Relaxed structures from a DFT study of a recoiling As atom in InGaAs2; CuAu-ordered zinc blende structure, bonded to 2 Ga and 2 In, 144-atom cell at 0 K, 57° from pointing at a bonded neighbour, on a line that passes 1.5 Å from the In atom 4.7 Å ahead

They can include metastable forms, forms that only their symmetry keeps from distorting, and reference structures, such as a clean host or a free molecule. Many lattices were held, and may come from another functional. Learned potentials proposed many of the starting structures, and made any amorphous part.

A supercell after a recoil (72 As, 36 Ga and 36 In atoms), relaxed in r2SCAN:
144
Lattice="12.4592 0 11.8422 0 12.4592 11.8422 -12.4592 0 11.8422" pbc="T T T"
As 2.199 0.183 4.087
In 0.134 0.044 5.756
In 4.194 0.01 5.803
In 0.039 4.162 5.875
As 0.097 2.065 7.439
As 4.216 2.061 7.445
As -4.118 2.07 7.5
As 0.059 6.247 7.47
Ga -1.995 2.065 8.765
Ga 2.158 2.071 8.83
Ga 6.278 2.05 8.826
Ga 2.14 6.22 8.837
Ga -2.043 6.348 8.785
Ga -6.174 2.098 8.913
As -1.97 4.266 10.128
As 10.457 0.016 10.212
As 2.129 4.142 10.202
As 6.265 4.132 10.189
As -2.03 8.345 10.229
As 2.154 8.297 10.227
As -10.116 0.081 10.425
As -6.59 4.084 10.351
As -2.937 2.105 11.571
In -4.348 4.36 11.562
In -12.355 0.026 11.784
In 0.056 4.159 11.814
In 4.204 4.155 11.803
In -4.121 8.281 11.817
In 0.065 8.314 11.813
In -7.955 0.422 12.223
In -8.738 3.637 12.358
As 0.109 2.059 13.409
As 4.218 2.058 13.391
As 8.321 2.058 13.395
As -4.116 6.183 13.415
As 0.072 6.231 13.405
As 4.222 6.254 13.388
As 0.059 10.405 13.39
As -3.912 1.962 13.696
Ga -6.354 1.769 14.354
Ga -10.348 2.335 14.456
Ga -6.24 6.121 14.748
Ga 2.152 10.457 14.736
Ga 6.27 2.043 14.77
Ga 2.164 2.075 14.767
Ga 10.37 2.073 14.772
Ga -2.001 6.181 14.757
Ga 2.156 6.243 14.763
Ga 6.283 6.187 14.767
Ga -2.016 10.365 14.754
Ga -1.817 2.019 14.967
As -6.242 3.924 15.916
As 2.16 0 16.134
As 6.276 4.118 16.138
As 10.412 4.149 16.139
As -10.355 4.196 16.113
As 2.145 4.159 16.125
As -6.209 8.234 16.093
As 6.28 8.245 16.145
As -2.031 8.273 16.108
As 2.144 8.346 16.086
As -2.028 12.449 16.12
As -1.978 4.15 16.195
In -8.228 4.113 17.645
In -4.186 4.061 17.611
In 4.201 4.115 17.743
In 8.346 4.15 17.746
In -8.265 8.286 17.722
In -4.131 8.264 17.68
In 0.072 8.271 17.681
In 4.188 8.299 17.72
In -4.097 12.443 17.735
In 0.108 4.148 17.778
In 8.334 8.269 17.762
As -4.15 6.16 19.234
As 0.106 10.394 19.212
As -4.11 2.052 19.298
As -8.256 6.185 19.283
As 0.063 6.231 19.34
As 4.158 6.219 19.309
As -4.12 10.339 19.292
As -8.263 10.362 19.323
As 4.208 10.397 19.282
As 8.365 10.359 19.336
As 0.089 2.056 19.358
As 4.208 2.056 19.357
As 8.275 6.197 19.382
Ga -2.069 6.184 20.617
Ga -1.989 10.266 20.557
Ga -2.026 2.065 20.66
Ga -6.186 6.196 20.653
Ga 2.129 6.213 20.73
Ga -6.203 10.338 20.671
Ga 2.137 10.381 20.651
Ga 6.274 10.365 20.677
Ga 10.447 10.411 20.704
Ga 2.142 2.053 20.769
Ga 6.154 6.16 20.759
Ga -10.239 10.446 20.829
As -1.925 12.321 21.939
As -2.096 4.144 21.999
As -6.167 8.272 22.035
As -2.028 8.25 21.996
As 2.12 8.313 22.038
As -6.269 12.426 22.033
As 2.146 12.45 22.034
As 6.294 12.438 22.043
As 2.122 4.133 22.105
As 6.259 8.278 22.054
In -4.153 12.161 23.474
In -4.132 4.136 23.644
In -0.034 4.168 23.582
In 4.183 8.211 23.644
In -4.087 8.266 23.631
In 0.038 8.281 23.625
In 0.076 12.431 23.648
In 4.219 12.422 23.643
In 8.373 12.437 23.644
In -8.227 8.365 23.65
As -0.082 2.111 25.199
As 4.156 6.091 25.218
As 0.04 6.218 25.236
As 4.204 10.323 25.226
As 0.061 10.353 25.24
As 8.356 10.361 25.246
As -8.222 10.481 25.23
As -4.094 6.207 25.25
As -4.086 10.309 25.295
Ga -2.016 6.226 26.619
Ga 2.121 6.271 26.618
Ga -6.201 10.315 26.648
Ga 6.271 10.337 26.6
Ga -1.983 10.351 26.639
Ga 2.142 10.392 26.605
As -6.149 12.411 27.938
As -2.023 8.287 28.022
As 2.119 8.337 27.974
As 6.288 12.418 27.971
As -1.94 12.372 28.075
In 0.079 8.354 29.606
In -4.092 12.427 29.567
In 0.141 12.415 29.646
In 4.225 12.456 29.587
As 0.129 10.389 31.282
